PBEsol run on an α-In2Se3-type monolayer of AlGaSe2Te (Se-Al-Te-Ga-Se from the bottom), the polar form is the one with its fourfold metal below, in a form that is polar, but stacked as AbBaC, on the polar form's lattice (remark: not checked against measurements; rough, as the gap is nearly or fully closed; the gap closes away from the polar form, so it's sensitive to the k-mesh; the polar form is unstable) finished: energy relative to the polar phase = -29.16 meV per 5-atom cell
HSE06-D3(BJ)//r2SCAN+rVV10 run on α-cristobalite SiO2(101) slab with 4.9 single Si–OH groups per square nanometer of surface, reaction In-O-H* + SiCl4 → In-O-SiCl3* + HCl (next cycle's ligand exchange; following O-H* + InMe3 → O-InMe2* + CH4 and then O-InMe2* + H2O → O-InMe(OH)* + CH4 and then O-InMe(OH)* + H2O → O-In(OH)2* + CH4; the grafted In is bonded to one O and one OH of the surface), periodic cell with a 1.63 nm² cross section (remark: not checked against measurements; other bonds change too; the starting surface has a lower form) finished: final-state energy with the by-product desorbed, referenced to the isolated reactants = -0.53 eV, reaction energy from isolated reactants to adsorbed products (before desorption) = -1.01 eV, desorption energy E_des of the gaseous product = 0.47 eV